Simulation summary

With HSE06, we obtain for Ta4CuAgGa2 in Pm a density of states within about 0.2 eV of the Fermi energy of 0.323 states/eV per atom.

Calculations on Cu₅Ni₄Ti in P4/mmm, No. 123 (on the lattice of TiNi4Al5) with mBEEF (remark: doubtful: the cells may be in different spin or electronic states, so their differences needn't come from the stated change) yield a density of states within about 0.2 eV of the Fermi energy of 0.755 states/eV per atom.

With r²SCAN, we obtain for SnIn₄C₂Se in P6̄m2, No. 187 a density of states within about 0.2 eV of the Fermi energy of 0.195 states/eV per atom.

Calculations on SnV₆Si in Pm3̄, No. 200 with HSE06 (remark: doubtful: the cells may be in different spin or electronic states, so their differences needn't come from the stated change) yield a density of states within about 0.2 eV of the Fermi energy of 1.006 states/eV per atom.